Compound; Symmetry; Case; Functional; Remark; Mean electron mass [electron masses]
Li2ReBr6; P-31m; -; DFT-r2SCAN; "not the ground state; doubtful"; 2.30
C₈H₂F₄O₄; C2/m; pressure: 4.5 GPa; HSE06+D3; doubtful; 2.80
Ge1 S7 Sb4; P3̄m1; under biaxial strain of +0.75% in the (0001) plane; EV93; -; 0.27
Ag2 As2 Cs3 K1; Pm; at the lattice parameters of Cs₃KAg₂P₂; DFT-HSE06; -; 0.40
Mg1 O2 Zn1; C2/m; under biaxial strain of +3% in the (001) plane; DFT-PBEsol; -; 0.25
Cu1 F6 Ta1; C2/m; -; rev-vdW-DF2; -; 3.35
BeNaAgSiSe4; C2; -; DFT-r2SCAN; -; 0.24
C₁₄H₂₂CuN₄; P1̄; -; r2SCAN+D3(BJ)-ATM; doubtful; 5.26